- low quartz (SiO2), N–Li defect pair (N_O–Li_i), charge -1, spin 1/2, about C1 symmetry, nucleus: O with 2 Si at 1.60 to 1.66 Å, 1.66 Å from the atom with the most spin: DFT-HSE06 (remark: this charge is never the stable one) p-projected spin magnetization within the atom's PAW sphere 0.013 electrons
- monoclinic HfO2 (P21/c), W–H defect pair (W_Hf–H_i), charge -1, spin 1, about C1 symmetry, nucleus: O with 3 Hf at 2.15 to 2.19 Å and 1 W at 2.28 Å, 2.28 Å from the atom with the most spin: DFT-HSE06 p-projected spin magnetization within the atom's PAW sphere 0.020 electrons
- aluminum nitride AlN, Ca–Ca defect pair (Ca_Al–Ca_Al), charge +1, spin 3/2, about C1 symmetry, nucleus: N with 3 Al at 1.90 to 1.95 Å and 1 Ca at 2.19 Å, 3.46 Å from the atom with the most spin: DFT-HSE06 (remark: the ground state is unsure) p-projected spin magnetization within the atom's PAW sphere 0.492 electrons
- rutile GeO2 (P42/mnm), Tc on Ge's site, charge 0, spin 3/2, about D2h symmetry, nucleus: O with 2 Ge at 1.86 Å and 1 Tc at 1.98 Å, 1.98 Å from the atom with the most spin, mean of 2 alike: DFT-HSE06 p-projected spin magnetization within the atom's PAW sphere 0.029 electrons
- θ-Al2O3 (C2/m), oxygen divacancy (v_O–v_O), charge +1, spin 1/2, on the O site with 3 Al at a mean 1.83 Å and the O site with 3 Al at a mean 1.79 Å, about C1 symmetry, nucleus: O with 4 Al at 1.84 to 1.99 Å, 4.19 Å from the atom with the most spin: DFT-HSE06 (remark: this charge is never the stable one) p-projected spin magnetization within the atom's PAW sphere 0.016 electrons
- monoclinic ZrO2 (P21/c), Ge on Zr's site next to Hf on Zr's site, charge +1, spin 1/2, about C1 symmetry, nucleus: O with 1 Ge at 1.92 Å, 1 Hf at 2.26 Å and 2 Zr at 2.28 to 2.79 Å, 2.46 Å from the atom with the most spin: DFT-HSE06 p-projected spin magnetization within the atom's PAW sphere 0.088 electrons
- HfZrO4 (Pc), La on Zr's site next to a vacancy of O, polar orthorhombic phase, Hf and Zr in alternate (001) planes, charge 0, spin 1/2, on the O site with 1 Hf and 2 Zr at a mean 2.11 Å, about C1 symmetry, nucleus: O with 2 Zr at 2.05 to 2.28 Å and 2 Hf at 2.13 to 2.25 Å, 5.48 Å from the atom with the most spin: DFT-HSE06 p-projected spin magnetization within the atom's PAW sphere 0.007 electrons
- β-Ga2O3 (C2/m), Ca on Ga's site next to Si on Ga's site, charge +1, spin 1/2, on the Ga site with 4 O at a mean 1.84 Å and the Ga site with 6 O at a mean 2.00 Å, about C1 symmetry, nucleus: O with 3 Ga at 1.86 to 1.97 Å, 2.71 Å from the atom with the most spin: DFT-HSE06 p-projected spin magnetization within the atom's PAW sphere 0.044 electrons
- zircon-type HfSiO4, La–Y defect pair (La_Hf–Y_Hf), charge 0, spin 1, about C1 symmetry, nucleus: O with 1 Si at 1.60 Å, 1 Y at 2.29 Å and 1 La at 2.38 Å, 5.39 Å from the atom with the most spin: DFT-HSE06 (remark: the defect's images may have set the spin's place) p-projected spin magnetization within the atom's PAW sphere 0.317 electrons
- C-type Y2O3, Ge–N defect pair (Ge_Y–N_O), charge -1, spin 1/2, on the Y site with 6 O at a mean 2.28 Å, about C1 symmetry, nucleus: O with 1 Ge at 1.91 Å and 3 Y at 2.32 to 2.40 Å, 1.91 Å from the atom with the most spin: DFT-HSE06 (remark: this charge is never the stable one) p-projected spin magnetization within the atom's PAW sphere 0.059 electrons
- A-La2O3, Zr–H defect pair (Zr_La–H_i), charge +1, spin 1/2, about C1 symmetry, nucleus: O with 1 H at 1.02 Å and 5 La at 2.47 to 2.94 Å, 1.02 Å from the atom with the most spin: DFT-HSE06 (remark: this charge is never the stable one) p-projected spin magnetization within the atom's PAW sphere 0.079 electrons
- magnesium oxide MgO, Ga–Li defect pair (Ga_Mg–Li_Mg), charge -1, spin 1/2, about C2v symmetry, nucleus: O with 5 Mg at 2.05 to 2.12 Å and 1 Ga at 2.18 Å, 2.18 Å from the atom with the most spin, mean of 2 alike: DFT-HSE06 (remark: this charge is never the stable one) p-projected spin magnetization within the atom's PAW sphere 0.049 electrons
- gallium nitride GaN, K-for-Ga substitution (K_Ga), charge -1, spin 1/2, about Cs symmetry, nucleus: N with 4 Ga at 1.93 to 1.96 Å, 2.81 Å from the atom with the most spin, mean of 2 alike: DFT-HSE06 p-projected spin magnetization within the atom's PAW sphere 0.030 electrons
- bixbyite In2O3, C–H defect pair (C_O–H_i), charge 0, spin 1/2, about C1 symmetry, nucleus: O with 4 In at 2.18 to 2.25 Å and 1 H at 2.19 Å, 2.83 Å from the atom with the most spin: DFT-HSE06 (remark: this charge is never the stable one) p-projected spin magnetization within the atom's PAW sphere 0.028 electrons
- zinc blende BN, S–vacancy defect pair (S_N–v_B), charge -1, spin 1/2, about C3v symmetry, nucleus: N with 4 B at 1.55 to 1.60 Å, 4.81 Å from the atom with the most spin, mean of 3 alike: DFT-HSE06 p-projected spin magnetization within the atom's PAW sphere 0.009 electrons